| compound | system | method | remark | thermodynamic energy threshold E_thr at 0 K [eV] |
|---|---|---|---|---|
| the gas-phase ion-pair formation e⁻ + Mn(EtCp)(OH) → Mn(EtCp)⁺ + OH⁻ + e⁻ | - | ωB97M-V//ωB97X-D3(BJ) | not checked against measurements | 9.00 |
| gas-phase dissociative electron attachment e⁻ + ZrCl3(NMe2) → ZrCl3 + NMe2⁻ | - | CCSD(T)//ωB97X-D3(BJ) | not checked against measurements | 3.48 |
| gas-phase negative ion formation via e⁻ + BCl2(NC4H8) → BCl(NC4H8)⁻ + Cl | ligand: pyrrolidino | CCSD(T)//ωB97X-D3(BJ) | not checked against measurements | 4.57 |
| gas-phase ion-pair formation e⁻ + NiMe2(tmeda) → NiMe2⁻ + tmeda⁺ + e⁻ | tmeda: tetramethylethylenediamine | r2SCAN-D4//ωB97X-D3(BJ) | not checked against measurements | 7.21 |
| gas-phase ion-pair formation e⁻ + ScCl2(OtBu) → ScCl2⁻ + OtBu⁺ (rearranged) + e⁻ | - | B2GP-PLYP-D3(BJ)//ωB97X-D3(BJ) | not checked against measurements | 9.66 |
| gas-phase dissociative electron attachment e⁻ + ZnMe(tBu) → Zn(tBu) + CH3⁻ | - | CCSD(T)//ωB97X-D3(BJ) | not checked against measurements | 2.98 |
| gas-phase dissociative electron attachment e⁻ + CuCp(PH3) → CuCp⁻ + PH3 | - | CCSD(T)//ωB97X-D3(BJ) | not checked against measurements; a structure keeps a stray imaginary mode | 1.12 |
| gas-phase dissociative ionization e⁻ + NbHEt4 → NbEt4⁺ (rearranged) + H + 2 e⁻ | - | ωB97M-V//ωB97X-D3(BJ) | not checked against measurements | 8.08 |
| the gas-phase dissociative electron attachment e⁻ + Pt(OH)(Me-amd) → Pt(OH)⁻ + Me-amd | Me-amd: N,N'-dimethylacetamidinato | B2GP-PLYP-D3(BJ)//ωB97X-D3(BJ) | not checked against measurements | 2.23 |
| the gas-phase dissociative ionization e⁻ + SbMe2(NHtBu) → SbMe(NHtBu)⁺ + CH3 + 2 e⁻ | - | r2SCAN-D4//ωB97X-D3(BJ) | not checked against measurements | 8.54 |
| dissociative electron attachment to gas-phase NbCl5(C2H4) producing NbCl5⁻ and C2H4 | - | ωB97M-V//ωB97X-D3(BJ) | not checked against measurements | -3.16 |
| gas-phase dissociative ionization e⁻ + SeMe(OtBu) → Se(OtBu)⁺ + CH3 + 2 e⁻ | - | CCSD(T)//ωB97X-D3(BJ) | not checked against measurements | 10.76 |
| gas-phase DI process e⁻ + WF6(C4H8O) → WF5(C4H8O)⁺ + F + 2 e⁻ | thf: tetrahydrofuran | B2GP-PLYP-D3(BJ)//ωB97X-D3(BJ) | not checked against measurements | 11.29 |
| dissociative electron attachment to gas-phase Co(SiCl3)(CO) producing Co(SiCl3)⁻ and CO | - | CCSD(T)//ωB97X-D3(BJ) | not checked against measurements; a ground state's spin is unsure | -0.08 |
| gas-phase dissociative electron attachment e⁻ + RhCp(N2) → Rh(N2)⁻ + Cp | - | CCSD(T)//ωB97X-D3(BJ) | not checked against measurements; some of this molecule's thresholds have a large triples correction; a ground state's spin is unsure | 2.21 |
| gas-phase dissociative electron attachment e⁻ + MgCl(NEtMe) → Mg(NEtMe) + Cl⁻ | - | CCSD(T)//ωB97X-D3(BJ) | not checked against measurements | 1.37 |